DFT results

A vacant Al site next to H in an interstitial position in AlN (charge 0, spin 1, about Cs symmetry, nucleus: Al with 4 N at 1.87 to 1.89 Å, 1.87 Å from the atom with the most spin, mean of 2 alike, the lower in isotropic coupling's size of 2 such) was studied in DD-PBE0 on HSE06 geometries, where its quadrupole coupling eQVzz/h of ²⁷Al equals 2.60 MHz and its net spin on the atom (in its Voronoi cell) equals -0.002 electrons.
La on Al's site in alpha-Al2O3 (space group R-3c) (charge +2, spin 1, about C1 symmetry, nucleus: Al with 6 O at 1.78 to 2.07 Å, 2.0 Å from the atom with the most spin, mean of 2 alike) was studied in DD-PBE0 on HSE06 geometries, where its quadrupole coupling eQVzz/h of ²⁷Al equals 6.05 MHz and its net spin on the atom (in its Voronoi cell) equals -0.008 electrons.